## LaCu2 (P6/mmm)
rSCAN results
enthalpy of formation: -0.2 eV per atom

## rhombohedral Bi1 O6 Sc2 Ti1 (R3)
PBE results
remark: doubtful: it includes the strain energy of another functional's geometry
enthalpy of formation: -2.7 eV per atom

## cubic Ag3 Fe1 (Pm3̄m)
PBE results
remark: not the ground state
enthalpy of formation: 0.4 eV per atom

## rhombohedral Al1 In3 P1 Sb3 (R3m)
r2SCAN results
enthalpy of formation: -0.3 eV per atom

## monoclinic Ge3 N8 Si2 Sn1 (Pm)
PBEsol results
remark: doubtful
enthalpy of formation: -0.5 eV per atom

## trigonal Hg1 Mn3 S1 Se1 Te2 (P3m1)
PBEsol results
enthalpy of formation: -0.1 eV per atom

## rhombohedral Cd1 Cr1 O6 Sr3 (R3̄c)
PBE+U results
enthalpy of formation: -2.6 eV per atom

## rhombohedral Ag1 Cu2 Sn1 (R3m)
LAK results
remark: doubtful: it includes the strain energy of another functional's geometry
enthalpy of formation: 0.2 eV per atom

## Al1 Ga1 Mn1 Te4, nanosheet
PBE results
enthalpy of formation: -0.2 eV per atom

## orthorhombic Bi1 O6 Pb2 V1 (Amm2)
SCAN results
remark: doubtful: it includes the strain energy of another functional's geometry
enthalpy of formation: -1.7 eV per atom

## W3Nb4 (R-3m)
r2SCAN results
enthalpy of formation: 0.4 eV per atom

## Cu2GaAlO4 (P-3m1)
r2SCAN+rVV10 results
enthalpy of formation: -1.9 eV per atom

## monoclinic Mo5 N6 Zr1 (C2/m)
PET-OMAD-S (machine-learned potential) results
enthalpy of formation: -0.8 eV per atom

## tetragonal O6 Te1 W1 (P4cc)
PBEsol results
enthalpy of formation: -1.5 eV per atom

## Zn2PH (P-6m2)
LDA results
enthalpy of formation: 0.1 eV per atom

## orthorhombic Ni1 Ru2 Si6 (Immm)
r2SCAN results
remark: doubtful: it includes the strain energy of another functional's geometry
enthalpy of formation: -0.4 eV per atom